According to r2SCAN+D4, a neutral Sb vacancy in KInSbH (space group No. 160) (52-atom cell, from the pure elements) (remark: doubtful: it includes the strain energy of another functional's geometry) has a defect formation energy of 2.50 eV.

At the HSE06 level, neutral antisite Sb on the Ti sublattice (next to 4 Sb and 8 Ti) in titanium indium antimonide Ti$_5$In$_2$Sb (space group No. 139) (32-atom cell) shows a density of states within about 0.4 eV of the Fermi level of 0.485 states/eV per atom.

According to HSE06, a (100) surface slab of intermetallic Ba$_3$Sr$_2$Pt (about 9 Å thick (on the ordered crystal's own axes), with Rb for the outermost Ba) has a calculated band gap of 0.00 eV.

According to r2SCAN+D3(BJ), neutral antisite S on the Mo sublattice (next to 4 S and 2 Se) in MoVS$_2$Se$_2$ (space group No. 6) (24-atom cell) has a mean outward shift of the defect site's first shell of neighbours of 0.046 Å and a largest shift of a host atom of 0.192 Å.

At the r2SCAN level, the magnesium rhodium aluminum silicide Mg$_4$Rh$_8$Al$_3$Si (space group No. 221) (remark: doubtful) shows a density of states within about 0.4 eV of the Fermi level of 0.247 states/eV per atom and an energy of mixing from MgRh2Si and MgRh2Al in the Fm-3m structure of -27.93 meV/atom.

At the HISS level, a neutral Zr-on-In antisite in Zr2PdNi3In2 (space group P-4m2) (32-atom cell) shows a density of states within about 0.4 eV of the Fermi level of 0.452 states/eV per atom.

At the HSE03 level, a Cd-for-Ti substitution in C15 TiCo$_2$ (space group No. 227) (1 in 8) shows a density of states within about 0.4 eV of the Fermi level of 0.927 states/eV per atom.

At the vdW-DF2 level, the (11-20) surface of Ta2MoCrN4 (space group P-6m2) (7.1 Å film) shows a work function of 4.14 eV.